ligand exchange reaction [Zn(H₂O)₆]²⁺ + CH₄N₂S → [Zn(CH₄N₂S)(H₂O)₅]²⁺ + H₂O in water, ligand, in any protonation state: thiourea by DLPNO-CCSD(T)/CBS//B3LYP-D4 plus ωB97M-V/SMD solvation with no outer waters (remark: the same calculation in ωB97M-V/SMD missed its lab check; the method's mean absolute error on like measurements is 9.5 log units) => log K for binding at 25 °C -1.1
NH₂-terminated α-cristobalite SiO₂(101) (4.9 NH₂/nm²), band of the Si-N stretch of NH2 bonded to Si (mixed with the motion of the slab's own bonds; one mode per cell) at the reacting site before the step N-H* + SiMe3(NMe2) → N-SiMe3* + HNMe2, 1.6 nm² cell by DFT-PBEsol (remark: not checked against measurements; one of several forms of this termination) => infrared intensity I⊥ (per cell, field perpendicular to the surface plane) 44 km/mol
surface-hydroxylated m-HfO₂(1̄11) (2.3 OH_t and 2.3 OH_br per nm²), surface Hf atom (bonded to 6 O, and to F of the adsorbate; 1.8 Å below the adsorbate-free surface's top heavy atom) beside intact adsorbed XeF2, coverage 0.76 per nm² by r2SCAN ΔSCF on r2SCAN+rVV10 geometries (remark: its lab check passed, but had no case like this; its calibration, in a metal, may not carry over; at best metastable, as a reacted form is lower; less sure for a transition metal in a compound) => binding energy Eb of the hafnium 4f7/2 level with respect to the vacuum level of the surface without adsorbates (calibrated to one measured line) 21.56 eV
CH₂CCHCCH adsorbed on the Mo(111) surface by rev-vdW-DF2 (remark: this method missed its lab check) => adsorption energy ΔE_ads (exothermic negative) -5.31 eV, formation energy w.r.t. CH₄(g) + H₂(g) 4.06 eV
two-atom system of uncharged Se and Os in free space, lowest electronic state found, head-on collision, by centre-of-mass energy by scalar-relativistic PBE0 (remark: not checked against measurements; lacks spin-orbit coupling, which matters here) => internuclear separation at closest approach for E = 1 eV 1.758 Å, internuclear separation at closest approach for E = 3 eV 1.698 Å, internuclear separation at closest approach for E = 10 eV 1.567 Å, internuclear separation at closest approach for E = 30 eV 1.387 Å, internuclear separation at closest approach for E = 100 eV 1.149 Å
amorphous InGaZnO4 of low density (5.53 g/cm³), O atom (bonded to 3 In at 2.03 to 2.18 Å), defect-free, quenched sample 5 by DFT-r2SCAN (remark: such values missed their lab check; a learned potential made the glass) => NQCC C_Q for ¹⁷O 4.06 MHz, asymmetry parameter η of the electric field gradient tensor 0.72
the gas-phase dissociative electron attachment e⁻ + SeO2F → SeOF + O⁻ by CCSD(T)//ωB97X-D3(BJ) (remark: not checked against measurements) => thermochemical threshold at 0 K 1.10 eV
dimerized Si(100)-(2×1) slab with one Si–NH₂ and one Si–H bond per dimer (all Si–NH₂ on the same side of the row), loss peak (mostly the symmetric N-H stretch of NH2 bonded to Si) in the infrared difference spectrum (after less before, reacting groups only, field normal to the surface, 20 cm-1 line width) of the step N-H* + SiMe3(NMe2) → N-SiMe3* + HNMe2, 1.2 nm² cell by r2SCAN+rVV10 (remark: the product may have lower forms) => harmonic frequency ω 3478 cm⁻¹
aluminum atom replacing hafnium in a free-standing 1T-HfS₂ monolayer by rev-vdW-DF2 => stable charge state at midgap Fermi level -1 e
adsorbate-free GaAs(110), reaction GaCH3(g) → GaCH3* (adsorption of a growth species), 1.35 nm² cell by rev-vdW-DF2//r2SCAN+rVV10 (remark: not checked against measurements) => E_ads (negative for exothermic adsorption) -1.63 eV
amorphous In-Ga-Zn oxide (In:Ga:Zn = 4:1:1), O atom (bonded to 4 In at 2.16 to 2.28 Å), defect-free, quenched sample 2 by LAK on r2SCAN geometries (remark: such values missed their lab check; a learned potential made the glass) => NQCC C_Q for ¹⁷O 2.58 MHz
trifluoroacetylacetone (enol) adsorbed on bare CoSi2(111), ending in a Si-Co-Si trilayer, coverage 0.91 per nm², intact by r2SCAN+rVV10 (remark: not checked against measurements; distant slab atoms move, so it may depend on the cell's size) => adsorbate binding energy Eb (more negative = stronger binding) -1.71 eV
two-atom system of uncharged La and Bi in free space, lowest electronic state found, classical scattering by the repulsive part of the potential, Bi striking La at rest, by laboratory energy by scalar-relativistic r2SCAN (remark: not checked against measurements) => Sn at 250 eV 803 eV Å², Sn at 751 eV 1520 eV Å², Sn at 2504 eV 2880 eV Å², Sn at 7513 eV 4800 eV Å²
nucleophilic cleavage by F⁻ of the Si–N bond in the Si(NH₂)(OH)₂-N(SiH₃)₂ cluster model of Si3N4 in aqueous media, 3 further explicit waters, etchant at 1 mol/L, associative path by LC-ωPBE-D3(BJ)/SMD//B3LYP-D4 (remark: this method missed its lab check; the change with temperature is unreliable; ωB97M-V's Si-N barriers are far below those from measured etch rates) => decadic logarithm of the Eyring–Polanyi rate per bond in s⁻¹ at 80 °C with etchant at 1 mol dm⁻³ -2.8
ferroelectric LiTaO3 (space group R3c), interstitial P, with the pure elements as reservoirs by r2SCAN with HSE06 band edges (remark: a lower state may be missing; an unsure finite-size correction; not checked against measurements) => formation energy with the Fermi level at midgap -1.00 eV, most stable charge state with the Fermi level at midgap 5 e
β-phase Si₃N₄(0001) covered by 6.0 OH and 6.0 NH per nm², trichloro(cyclopentadienyl)hafnium adsorbed, 1.50 nm² cell by optB88-vdW//r2SCAN+rVV10 (remark: not checked against measurements; includes a surface proton's move; the slab has a lower form) => E_ads of the molecule (negative = bound) -1.25 eV